First-principles data

With PBEsol, we obtain for CdAl4P4Te (R3m) (+2% uniaxial strain along [11-20]) an energy relative to the unstrained cell of 2.717 meV/atom and a uniaxial stress, positive in tension of 1.911 GPa.